Calculated properties

Calculations on Bi on Ru's site in amorphous Ru70Ta30 (mean over sites) with PBEsol on r2SCAN geometries (remark: not checked against measurements; a learned potential made the glass; only 1 site gave a value; sites were chosen for an easy hop of the host's atom) yield a binding energy to a neighboring Ru vacancy (positive = attractive) of 0.81 eV and a ΔE‡ for the hop into a neighboring Ru vacancy of 0.33 eV.